Computed values

At the TASK level, a silicon dangling bond with three oxygen back bonds near the interface between SiO₂ and Si(001) (model 4) (3.3 Å into the amorphous SiO2 from interface 1) (remark: one site in one model; shallow levels aren't counted; its depth differs with its charge) shows a ground-state charge state in the p-type limit (E_F at the Si VBM) of 1 e and a thermodynamically stable charge state for E_F at the Si CBM of 0.00 e.